Simulation summary

When InAl$_{4}$P$_{3}$Sb$_{2}$(11$\bar{2}$0) (#160) (film 4.1 angstroms in thickness) is calculated with DFT-HSE06, the ⟨d$_{NN}$⟩ is 2.382 Å, the film thickness t from the outermost nuclear positions is 3.017 Å and the shortest interatomic distance is 2.286 Å. When CdGeN$_{2}$(110) (#122) (film 8.6 angstroms in thickness) is calculated with DFT-HSE06, the ⟨d$_{NN}$⟩ is 1.909 Å, the film thickness t from the outermost nuclear positions is 7.589 Å and the shortest interatomic distance is 1.745 Å. We ran DFT-r2SCAN on Ti$_{6}$CO$_{2}$(001) (#58) (film 13.3 angstroms in thickness) and found that its ⟨d$_{NN}$⟩ is 2.053 Å, its film thickness t from the outermost nuclear positions is 11.83 Å and its shortest interatomic distance is 1.948 Å. When Co$_{3}$Ni(111) (#221) (film 10.0 angstroms in thickness) is calculated with DFT-PBEsol, the ⟨d$_{NN}$⟩ is 2.411 Å, the film thickness t from the outermost nuclear positions is 7.971 Å and the shortest interatomic distance is 2.395 Å. When the (100) surface of LaZr2Ga2 (I4/mmm) (8.5 Å film) is calculated with DFT-r2SCAN, the ⟨d$_{NN}$⟩ is 2.768 Å, the film thickness t from the outermost nuclear positions is 6.403 Å and the shortest interatomic distance is 2.508 Å. When LaYAgZn(110) (#99) (film 5.1 angstroms in thickness) is calculated with DFT-r2SCAN, the ⟨d$_{NN}$⟩ is 2.941 Å, the film thickness t from the outermost nuclear positions is 2.806 Å and the shortest interatomic distance is 2.870 Å. When the (110) surface of cubic BAs (F-43m) (11.8 Å film) is calculated with DFT-r2SCAN, the ⟨d$_{NN}$⟩ is 2.045 Å, the film thickness t from the outermost nuclear positions is 10.50 Å and the shortest interatomic distance is 2.001 Å. We ran DFT-r2SCAN on Mg$_{5}$Cu(10$\bar{1}$0) (#189) (film 13.8 angstroms in thickness) and found that its ⟨d$_{NN}$⟩ is 2.926 Å, its film thickness t from the outermost nuclear positions is 12.13 Å and its shortest interatomic distance is 2.866 Å. When Ba$_{2}$MgSn$_{6}$(11$\bar{2}$0) (#164) (film 13.9 angstroms in thickness) is calculated with DFT-r2SCAN, the ⟨d$_{NN}$⟩ is 3.096 Å, the film thickness t from the outermost nuclear positions is 13.28 Å and the shortest interatomic distance is 2.942 Å. We ran DFT-r2SCAN on Co$_{4}$Ni$_{3}$(0001) (#176) (film 9.9 angstroms in thickness) and found that its ⟨d$_{NN}$⟩ is 2.417 Å, its film thickness t from the outermost nuclear positions is 7.927 Å and its shortest interatomic distance is 2.392 Å. When a film, in (001) orientation, of InVO$_{4}$ (≈7 Å thick, O → S substitution at the outermost O sites) is calculated with DFT-PBEsol, the ⟨d$_{NN}$⟩ is 1.966 Å, the vertical height h between the lowest and highest atoms is 8.072 Å and the d$_{NN}$ between a substituted site and the rest of the film is 2.316 Å. We ran DFT-r2SCAN on AlAsO$_{4}$(100) (#65) (film 9.0 angstroms in thickness) and found that its ⟨d$_{NN}$⟩ is 1.794 Å, its film thickness t from the outermost nuclear positions is 8.372 Å and its shortest interatomic distance is 1.727 Å. When YIrSi$_{3}$(100) (#107) (film 6.2 angstroms in thickness) is calculated with DFT-r2SCAN, the ⟨d$_{NN}$⟩ is 2.472 Å, the film thickness t from the outermost nuclear positions is 4.363 Å and the shortest interatomic distance is 2.277 Å. When NbRu$_{5}$(100) (#65) (film 5.7 angstroms in thickness) is calculated with DFT-r2SCAN, the ⟨d$_{NN}$⟩ is 2.628 Å, the film thickness t from the outermost nuclear positions is 3.752 Å and the shortest interatomic distance is 2.606 Å. When NbMo$_{4}$(010) (#69) (film 6.7 angstroms in thickness) is calculated with DFT-r2SCAN, the ⟨d$_{NN}$⟩ is 2.694 Å, the film thickness t from the outermost nuclear positions is 4.708 Å and the shortest interatomic distance is 2.661 Å. We ran DFT-r2SCAN on YScPd$_{4}$Sn$_{2}$(11$\bar{2}$0) (#166) (film 11.6 angstroms in thickness) and found that its ⟨d$_{NN}$⟩ is 2.749 Å, its film thickness t from the outermost nuclear positions is 9.711 Å and its shortest interatomic distance is 2.614 Å.